{"formula": "InGaZnO4 quenched into the amorphous state at 270 K ps⁻¹", "case": "O atom (bonded to 1 In, 2 Ga and 1 Zn at 1.91 to 2.34 Å), quenched sample no. 4, free of defects", "xc": "LAK on r²SCAN geometries", "remark": "such values missed their lab check; a learned potential made the glass", "quadrupole coupling C_Q of ¹⁷O [MHz]": 2.19}